Relaxed structures from a DFT study of Ir on Ta's site at the 1/2⟨111⟩ edge dislocation in Ta (Im-3m)

They can include metastable forms and reference structures, such as a clean host or a free molecule. Learned potentials proposed many of the starting structures, and made any amorphous part.

The defect in the dipole's cell (IrTa413), relaxed in PBEsol with the first 232 atoms held:
414
Lattice="32.7401 0 0 0.522 27.8847 -2.6796 0 0 8.0389" pbc="T T T"
Ta 25.494 17.116 -1.394
Ta 26.711 21.93 -1.378
Ta 26.803 26.438 -1.357
Ta 23.833 26.528 -1.364
Ta 3.021 26.77 -1.357
Ta 28.187 17.083 -1.33
Ta 30.885 17.22 -1.304
Ta 0.838 17.426 -1.303
Ta 29.965 21.97 -1.281
Ta 33.022 22.151 -1.322
Ta 29.767 26.477 -1.339
Ta 32.755 26.607 -1.344
Ta 24.707 19.549 -0.19
Ta 6.184 5.792 -0.051
Ta 9.29 5.956 -0.074
Ta 5.526 10.532 -0.064
Ta 27.271 0.84 -0.009
Ta 24.329 0.877 -0.025
Ta 30.217 0.892 0.003
Ta 0.45 1.016 0.001
Ta 21.366 0.99 -0.026
Ta 3.452 1.175 -0.011
Ta 24.4 5.441 -0.013
Ta 27.278 5.415 -0.011
Ta 30.16 5.448 -0.01
Ta 0.31 5.53 -0.017
Ta 21.514 5.519 -0.007
Ta 3.221 5.647 -0.031
Ta 18.609 5.633 0.006
Ta 15.654 5.775 0.022
Ta 24.496 10.09 -0.008
Ta 27.282 10.057 -0.012
Ta 30.071 10.093 -0.016
Ta 21.73 10.191 0.004
Ta 32.836 10.195 -0.029
Ta 2.827 10.346 -0.049
Ta 18.999 10.337 0.022
Ta 27.287 14.749 -0.013
Ta 24.538 14.805 -0.042
Ta 30.036 14.803 0.017
Ta 32.749 14.962 0.012
Ta 27.296 19.495 -0.019
Ta 25.784 24.198 -0.024
Ta 28.8 24.193 -0.001
Ta 31.823 24.31 0.005
Ta 2.1 24.481 -0.013
Ta 12.561 5.95 0.053
Ta 32.509 19.768 0.077
Ta 29.882 19.544 0.167
Ta 7.46 8.271 1.176
Ta 10.058 8.4 1.231
Ta 26.304 3.124 1.326
Ta 29.222 3.143 1.336
Ta 23.382 3.18 1.318
Ta 32.152 3.226 1.341
Ta 20.44 3.291 1.316
Ta 2.375 3.358 1.334
Ta 17.459 3.445 1.331
Ta 5.379 3.523 1.317
Ta 14.437 3.62 1.349
Ta 8.407 3.675 1.308
Ta 11.422 3.705 1.332
Ta 26.337 7.727 1.329
Ta 29.168 7.74 1.324
Ta 23.509 7.775 1.338
Ta 31.992 7.807 1.313
Ta 2.052 7.918 1.29
Ta 4.8 8.064 1.252
Ta 26.363 12.407 1.323
Ta 29.122 12.422 1.332
Ta 23.611 12.481 1.321
Ta 31.87 12.525 1.331
Ta 1.853 12.686 1.319
Ta 26.391 17.084 1.301
Ta 24.613 21.978 1.26
Ta 27.791 26.436 1.332
Ta 24.826 26.488 1.315
Ta 30.761 26.514 1.341
Ta 1.018 26.662 1.331
Ta 20.7 7.869 1.353
Ta 17.931 8 1.388
Ta 15.235 8.176 1.435
Ta 29.084 17.113 1.366
Ta 31.781 17.29 1.379
Ta 1.737 17.488 1.371
Ta 27.856 21.93 1.352
Ta 31.011 22.037 1.38
Ta 1.268 22.199 1.351
Ta 12.629 8.385 1.503
Ta 25.575 19.501 2.494
Ta 4.202 5.692 2.644
Ta 7.202 5.856 2.614
Ta 10.363 5.958 2.646
Ta 1.011 10.242 2.645
Ta 3.728 10.404 2.624
Ta 6.424 10.602 2.617
Ta 25.45 14.774 2.645
Ta 23.775 24.265 2.647
Ta 28.251 0.848 2.677
Ta 22.357 0.944 2.652
Ta 25.311 0.855 2.658
Ta 31.204 0.927 2.684
Ta 1.449 1.067 2.677
Ta 4.454 1.229 2.664
Ta 25.359 5.426 2.667
Ta 28.238 5.42 2.67
Ta 22.477 5.488 2.669
Ta 31.122 5.47 2.668
Ta 1.277 5.566 2.659
Ta 19.581 5.592 2.681
Ta 16.645 5.724 2.694
Ta 13.601 5.907 2.734
Ta 25.423 10.071 2.669
Ta 28.213 10.061 2.667
Ta 30.996 10.12 2.661
Ta 22.649 10.151 2.679
Ta 19.905 10.285 2.695
Ta 28.207 14.755 2.678
Ta 30.944 14.846 2.698
Ta 0.909 15.026 2.688
Ta 0.666 19.828 2.743
Ta 26.79 24.183 2.664
Ta 29.805 24.215 2.688
Ta 32.833 24.369 2.678
Ta 28.145 19.488 2.77
Ta 30.743 19.623 2.818
Ta 8.321 8.349 3.827
Ta 5.696 8.124 3.917
Ta 25.653 21.937 3.944
Ta 27.276 3.122 4.009
Ta 21.424 3.248 3.995
Ta 24.357 3.154 4
Ta 30.196 3.165 4.017
Ta 0.395 3.265 4.02
Ta 3.371 3.411 4.008
Ta 18.457 3.39 4.005
Ta 6.389 3.582 3.99
Ta 15.448 3.561 4.022
Ta 9.412 3.696 3.997
Ta 12.428 3.689 4.02
Ta 27.281 7.724 4.008
Ta 0.189 7.84 3.988
Ta 21.633 7.833 4.026
Ta 24.45 7.754 4.015
Ta 30.111 7.757 4.001
Ta 2.975 7.963 3.957
Ta 10.906 8.393 4.021
Ta 24.526 12.447 4
Ta 27.283 12.402 4.006
Ta 30.04 12.447 4.013
Ta 21.789 12.573 4.006
Ta 32.78 12.575 4.008
Ta 2.755 12.745 3.994
Ta 27.288 17.072 4.005
Ta 24.593 17.164 3.961
Ta 32.027 22.1 4.046
Ta 28.777 26.449 4.018
Ta 25.816 26.456 3.996
Ta 22.84 26.574 3.997
Ta 31.755 26.557 4.019
Ta 2.019 26.716 4.007
Ta 18.849 7.953 4.055
Ta 16.126 8.109 4.093
Ta 29.986 17.161 4.052
Ta 32.679 17.36 4.059
Ta 28.924 21.933 4.071
Ta 13.497 8.335 4.184
Ta 26.445 19.487 5.234
Ta 26.291 0.843 5.343
Ta 23.344 0.906 5.332
Ta 20.37 1.039 5.337
Ta 26.318 5.417 5.347
Ta 29.198 5.43 5.35
Ta 23.439 5.462 5.347
Ta 32.085 5.498 5.346
Ta 2.246 5.605 5.333
Ta 5.189 5.74 5.317
Ta 8.249 5.922 5.276
Ta 26.352 10.06 5.348
Ta 29.143 10.073 5.346
Ta 31.918 10.155 5.336
Ta 1.921 10.292 5.318
Ta 4.627 10.466 5.299
Ta 23.631 14.848 5.316
Ta 26.367 14.756 5.335
Ta 24.78 24.224 5.327
Ta 29.233 0.866 5.36
Ta 32.195 0.968 5.363
Ta 2.45 1.121 5.352
Ta 20.549 5.554 5.356
Ta 17.63 5.677 5.368
Ta 14.644 5.837 5.394
Ta 11.507 5.959 5.377
Ta 23.571 10.117 5.355
Ta 20.815 10.236 5.369
Ta 29.124 14.773 5.369
Ta 31.848 14.901 5.376
Ta 1.809 15.088 5.364
Ta 27.793 24.181 5.35
Ta 30.811 24.254 5.37
Ta 1.099 24.425 5.352
Ta 29.014 19.499 5.517
Ta 31.619 19.701 5.46
Ta 9.189 8.391 6.52
Ta 3.892 8.011 6.624
Ta 6.586 8.191 6.572
Ta 25.331 3.135 6.682
Ta 28.249 3.129 6.692
Ta 22.405 3.211 6.675
Ta 31.172 3.193 6.699
Ta 1.382 3.31 6.697
Ta 19.451 3.338 6.679
Ta 4.373 3.466 6.682
Ta 16.456 3.501 6.696
Ta 7.401 3.637 6.664
Ta 10.419 3.708 6.684
Ta 13.432 3.663 6.708
Ta 25.393 7.737 6.691
Ta 28.225 7.728 6.686
Ta 22.569 7.802 6.701
Ta 31.052 7.78 6.677
Ta 1.123 7.877 6.66
Ta 19.771 7.909 6.722
Ta 25.444 12.422 6.681
Ta 28.203 12.407 6.689
Ta 22.698 12.524 6.682
Ta 30.956 12.482 6.692
Ta 0.948 12.629 6.683
Ta 3.656 12.804 6.67
Ta 17.023 8.051 6.76
Ta 14.357 8.252 6.83
Ta 11.758 8.401 6.805
Ta 22.8 17.295 -1.402
Ta 20.104 17.492 -1.396
Ta 17.38 17.657 -1.382
Ta 14.641 17.763 -1.355
Ta 11.87 17.856 -1.364
Ta 23.567 22.046 -1.4
Ta 20.574 22.208 -1.375
Ta 17.648 22.326 -1.366
Ta 9.028 22.447 -1.352
Ta 11.902 22.432 -1.367
Ta 20.838 26.682 -1.353
Ta 6.018 26.92 -1.369
Ta 8.98 27.018 -1.367
Ta 3.548 17.6 -1.321
Ta 6.294 17.739 -1.337
Ta 9.079 17.822 -1.346
Ta 3.227 22.285 -1.336
Ta 6.132 22.389 -1.347
Ta 14.772 22.424 -1.347
Ta 17.84 26.844 -1.34
Ta 11.92 27.036 -1.348
Ta 14.864 26.971 -1.335
Ta 8.221 10.732 -0.057
Ta 22.076 19.776 -0.1
Ta 19.353 19.933 -0.066
Ta 16.564 20.05 -0.05
Ta 18.371 1.146 -0.014
Ta 6.457 1.332 -0.025
Ta 15.37 1.308 -0.001
Ta 9.436 1.436 -0.023
Ta 12.394 1.425 0
Ta 16.3 10.522 0.037
Ta 13.612 10.725 0.035
Ta 10.918 10.82 -0.008
Ta 21.824 14.965 -0.038
Ta 2.712 15.147 0.001
Ta 19.125 15.146 -0.025
Ta 5.428 15.319 -0.012
Ta 16.418 15.314 -0.008
Ta 8.169 15.445 -0.018
Ta 10.926 15.502 -0.012
Ta 13.678 15.454 -0.006
Ta 2.494 19.927 0.039
Ta 5.287 20.05 0.012
Ta 8.112 20.13 -0.003
Ta 13.744 20.13 -0.045
Ta 10.927 20.16 0.008
Ta 22.761 24.322 -0.027
Ta 19.75 24.494 -0.008
Ta 5.079 24.623 -0.025
Ta 16.784 24.639 0.006
Ta 8.02 24.72 -0.023
Ta 10.942 24.748 -0.017
Ta 13.848 24.717 -0.007
Ta 20.883 12.627 1.331
Ta 18.177 12.8 1.345
Ta 4.557 12.867 1.307
Ta 7.264 13.047 1.297
Ta 10.002 13.137 1.316
Ta 23.694 17.225 1.279
Ta 21.002 17.431 1.28
Ta 18.294 17.604 1.296
Ta 15.548 17.747 1.312
Ta 7.219 17.773 1.34
Ta 10.004 17.837 1.334
Ta 12.784 17.83 1.326
Ta 21.559 22.16 1.3
Ta 4.198 22.323 1.338
Ta 18.615 22.291 1.311
Ta 7.099 22.416 1.331
Ta 12.849 22.442 1.329
Ta 15.715 22.387 1.323
Ta 9.986 22.458 1.329
Ta 21.838 26.625 1.322
Ta 4.024 26.823 1.318
Ta 18.836 26.789 1.335
Ta 15.851 26.938 1.347
Ta 7.01 26.961 1.311
Ta 9.961 27.037 1.316
Ta 12.899 27.022 1.338
Ta 15.477 12.987 1.359
Ta 12.756 13.124 1.351
Ta 4.459 17.651 1.352
Ta 9.123 10.779 2.629
Ta 22.726 14.903 2.638
Ta 20.024 15.091 2.65
Ta 22.968 19.709 2.558
Ta 20.267 19.886 2.602
Ta 17.491 20.014 2.642
Ta 14.697 20.107 2.638
Ta 19.371 1.094 2.662
Ta 16.369 1.256 2.674
Ta 7.451 1.375 2.653
Ta 10.421 1.449 2.664
Ta 13.385 1.395 2.68
Ta 17.198 10.457 2.713
Ta 14.509 10.663 2.716
Ta 11.816 10.806 2.696
Ta 3.615 15.206 2.677
Ta 17.319 15.262 2.666
Ta 6.337 15.367 2.665
Ta 14.593 15.421 2.676
Ta 9.082 15.467 2.661
Ta 11.844 15.495 2.674
Ta 3.418 19.972 2.707
Ta 6.22 20.083 2.689
Ta 9.05 20.147 2.692
Ta 11.884 20.157 2.695
Ta 20.748 24.437 2.665
Ta 3.099 24.532 2.662
Ta 17.763 24.59 2.681
Ta 6.061 24.663 2.654
Ta 8.988 24.747 2.655
Ta 11.909 24.747 2.672
Ta 14.818 24.691 2.681
Ta 19.077 12.742 4.021
Ta 5.456 12.93 3.983
Ta 16.377 12.926 4.035
Ta 8.171 13.087 3.979
Ta 10.921 13.146 4.008
Ta 13.666 13.092 4.038
Ta 21.902 17.365 3.958
Ta 2.64 17.546 4.045
Ta 19.201 17.552 3.97
Ta 5.374 17.696 4.027
Ta 16.46 17.702 3.989
Ta 8.147 17.801 4.02
Ta 10.92 17.827 4.005
Ta 13.697 17.823 4.015
Ta 22.554 22.109 3.972
Ta 2.251 22.243 4.027
Ta 19.591 22.249 3.987
Ta 5.165 22.36 4.014
Ta 8.06 22.436 4.012
Ta 13.795 22.41 4.023
Ta 16.674 22.356 4
Ta 10.926 22.474 4.002
Ta 19.837 26.734 4.011
Ta 5.022 26.874 3.994
Ta 16.842 26.89 4.025
Ta 7.994 26.997 3.992
Ta 10.941 27.04 4.004
Ta 13.88 27.002 4.021
Ta 23.844 19.631 5.202
Ta 17.372 1.202 5.35
Ta 5.457 1.284 5.338
Ta 8.446 1.411 5.334
Ta 7.321 10.673 5.3
Ta 10.021 10.809 5.326
Ta 20.924 15.029 5.325
Ta 18.221 15.208 5.338
Ta 7.254 15.412 5.343
Ta 10.009 15.492 5.347
Ta 21.177 19.835 5.271
Ta 18.42 19.975 5.308
Ir 12.813 20.145 5.344
Ta 15.6 20.079 5.326
Ta 21.753 24.383 5.338
Ta 4.092 24.58 5.338
Ta 7.045 24.692 5.336
Ta 9.972 24.746 5.343
Ta 11.408 1.446 5.354
Ta 14.377 1.354 5.36
Ta 18.096 10.395 5.388
Ta 15.403 10.592 5.397
Ta 12.712 10.775 5.39
Ta 4.52 15.264 5.352
Ta 15.503 15.372 5.352
Ta 12.763 15.483 5.354
Ta 1.577 19.88 5.411
Ta 4.35 20.014 5.377
Ta 7.17 20.11 5.362
Ta 10.017 20.154 5.356
Ta 18.751 24.543 5.356
Ta 12.877 24.729 5.352
Ta 15.791 24.661 5.359
Ta 19.98 12.682 6.694
Ta 17.279 12.858 6.708
Ta 6.359 12.993 6.658
Ta 14.575 13.045 6.719
Ta 9.086 13.121 6.664
Ta 11.84 13.142 6.699

The defect in the perfect supercell (IrTa215), relaxed in PBEsol with the first 40 atoms held:
216
Lattice="22.7373 0 0 11.3687 20.8855 4.0194 0 0 8.0389" pbc="T T T"
Ta 14.211 0 0
Ta 15.158 0 2.68
Ta 15.158 9.283 2.68
Ta 9.474 13.924 2.68
Ta 12.316 13.924 2.68
Ta 15.158 13.924 2.68
Ta 18 13.924 2.68
Ta 14.211 2.321 4.019
Ta 14.211 6.962 4.019
Ta 14.211 11.603 4.019
Ta 22.737 16.244 4.019
Ta 25.58 16.244 4.019
Ta 28.422 16.244 4.019
Ta 13.263 0 5.359
Ta 13.263 9.283 5.359
Ta 10.421 13.924 5.359
Ta 13.263 13.924 5.359
Ta 16.106 13.924 5.359
Ta 18.948 13.924 5.359
Ta 24.632 18.565 5.359
Ta 27.474 18.565 5.359
Ta 12.316 11.603 6.699
Ta 15.158 11.603 6.699
Ta 20.843 16.244 6.699
Ta 23.685 16.244 6.699
Ta 26.527 16.244 6.699
Ta 29.369 16.244 6.699
Ta 14.211 9.283 8.039
Ta 11.369 13.924 8.039
Ta 14.211 13.924 8.039
Ta 17.053 13.924 8.039
Ta 25.58 18.565 8.039
Ta 13.263 11.603 9.379
Ta 16.106 11.603 9.379
Ta 21.79 16.244 9.379
Ta 24.632 16.244 9.379
Ta 27.474 16.244 9.379
Ta 30.316 16.244 9.379
Ta 23.685 18.565 10.719
Ta 26.527 18.565 10.719
Ta 17.056 0.002 0.001
Ta 19.901 0.005 0.002
Ta 4.741 2.314 1.348
Ta 7.568 2.325 1.335
Ta 10.415 2.321 1.337
Ta 13.263 2.322 1.338
Ta 16.108 2.321 1.34
Ta 18.954 2.326 1.342
Ta 21.807 2.331 1.34
Ta 1.908 2.352 1.327
Ta 4.741 6.964 1.344
Ta 13.263 6.961 1.339
Ta 16.108 6.961 1.341
Ta 18.954 6.959 1.342
Ta 21.806 6.954 1.34
Ta 0.952 0.016 2.677
Ta 3.785 0.015 2.678
Ta 6.633 -0.001 2.685
Ta 9.472 0.001 2.679
Ta 12.314 0.001 2.679
Ta 18.005 0.003 2.679
Ta 20.848 0.004 2.679
Ta 3.778 4.641 2.655
Ta 6.62 4.64 2.662
Ta 9.468 4.641 2.674
Ta 12.313 4.641 2.678
Ta 15.159 4.641 2.679
Ta 18.009 4.643 2.684
Ta 20.86 4.641 2.679
Ta 23.687 4.64 2.696
Ta 6.633 9.283 2.683
Ta 9.472 9.281 2.679
Ta 12.314 9.281 2.679
Ta 18.004 9.281 2.68
Ta 20.848 9.28 2.679
Ta 23.692 9.264 2.675
Ta 26.526 9.267 2.677
Ta 20.843 13.924 2.679
Ta 23.686 13.92 2.68
Ta 26.527 13.92 2.679
Ta 29.367 13.921 2.681
Ta 2.842 2.337 4.02
Ta 5.671 2.331 4.019
Ta 8.516 2.323 4.016
Ta 11.364 2.322 4.018
Ta 17.057 2.323 4.02
Ta 19.905 2.324 4.022
Ta 22.749 2.332 4.021
Ta 25.579 6.946 4.018
Ta 5.672 6.951 4.017
Ta 8.516 6.958 4.017
Ta 11.364 6.96 4.019
Ta 17.057 6.961 4.021
Ta 19.905 6.959 4.022
Ta 22.75 6.951 4.019
Ta 8.523 11.601 4.019
Ta 11.367 11.602 4.02
Ta 17.054 11.603 4.019
Ta 19.898 11.601 4.019
Ta 22.739 11.599 4.017
Ta 25.58 11.593 4.019
Ta 28.419 11.599 4.021
Ta 11.369 16.247 4.019
Ta 14.21 16.249 4.019
Ta 17.051 16.247 4.02
Ta 19.894 16.246 4.02
Ta 31.264 16.245 4.019
Ta 4.734 4.642 5.342
Ta 1.895 0.015 5.361
Ta 4.729 0.018 5.364
Ta 7.574 0.002 5.36
Ta 10.417 0.002 5.359
Ta 16.107 0.002 5.359
Ta 18.95 0.001 5.359
Ta 21.788 -0.001 5.356
Ta 7.561 4.641 5.359
Ta 10.412 4.64 5.355
Ta 13.262 4.641 5.359
Ta 16.108 4.642 5.36
Ta 18.954 4.642 5.365
Ta 21.801 4.643 5.377
Ta 24.643 4.642 5.384
Ta 7.573 9.279 5.359
Ta 10.416 9.279 5.36
Ta 16.107 9.282 5.36
Ta 18.95 9.282 5.359
Ta 21.788 9.283 5.354
Ta 24.636 9.267 5.36
Ta 27.469 9.267 5.361
Ta 7.579 13.924 5.36
Ta 21.792 13.922 5.358
Ta 24.633 13.92 5.36
Ta 27.474 13.92 5.359
Ta 10.423 18.569 5.358
Ta 13.264 18.574 5.359
Ta 16.103 18.573 5.36
Ta 18.946 18.566 5.361
Ta 21.789 18.566 5.359
Ta 30.318 18.567 5.359
Ta 6.615 2.329 6.699
Ta 9.467 2.324 6.697
Ta 12.313 2.321 6.698
Ta 15.158 2.322 6.699
Ta 18.006 2.322 6.7
Ta 20.854 2.327 6.704
Ta 23.68 2.318 6.694
Ta 3.776 2.354 6.715
Ta 3.776 6.931 6.711
Ta 6.614 6.952 6.698
Ta 9.467 6.957 6.697
Ta 12.314 6.962 6.698
Ta 15.158 6.961 6.7
Ta 18.006 6.962 6.701
Ta 20.853 6.958 6.704
Ta 23.68 6.967 6.691
Ta 6.629 11.598 6.7
Ta 9.472 11.601 6.699
Ta 18.001 11.602 6.699
Ta 20.844 11.602 6.697
Ta 23.687 11.595 6.698
Ta 26.526 11.594 6.699
Ta 9.474 16.244 6.699
Ta 12.316 16.248 6.699
Ta 15.157 16.248 6.698
Ta 17.999 16.246 6.7
Ta 0.007 0.013 8.039
Ta 2.841 0.02 8.039
Ta 5.676 0.012 8.04
Ta 8.522 0.004 8.038
Ta 11.366 0.002 8.038
Ir 2.841 4.64 8.038
Ta 5.645 4.639 8.035
Ta 8.51 4.64 8.036
Ta 11.363 4.641 8.036
Ta 14.211 4.641 8.039
Ta 17.058 4.642 8.041
Ta 19.911 4.642 8.042
Ta 22.775 4.643 8.042
Ta 5.677 9.27 8.038
Ta 8.521 9.277 8.037
Ta 11.366 9.28 8.038
Ta 17.055 9.281 8.04
Ta 19.9 9.279 8.039
Ta 22.746 9.27 8.037
Ta 25.58 9.262 8.038
Ta 8.526 13.922 8.039
Ta 19.896 13.922 8.038
Ta 22.739 13.921 8.039
Ta 25.58 13.919 8.039
Ta 28.421 13.921 8.04
Ta 11.37 18.569 8.037
Ta 14.21 18.575 8.038
Ta 17.051 18.569 8.041
Ta 19.893 18.567 8.039
Ta 22.736 18.565 8.04
Ta 28.423 18.566 8.038
Ta 31.267 18.567 8.039
Ta 24.646 6.928 9.362
Ta 7.567 6.956 9.373
Ta 10.415 6.96 9.377
Ta 7.578 11.602 9.378
Ta 10.421 11.602 9.379
Ta 18.951 11.602 9.379
Ta 21.794 11.598 9.376
Ta 24.634 11.594 9.378
Ta 27.473 11.595 9.379
Ta 10.423 16.247 9.378
Ta 13.264 16.248 9.379
Ta 16.104 16.247 9.378
Ta 18.947 16.244 9.379
Ta 12.317 18.573 10.717
Ta 15.157 18.574 10.718
Ta 17.997 18.57 10.721
Ta 20.84 18.566 10.718
Ta 29.37 18.566 10.718
Ta 32.212 18.566 10.719
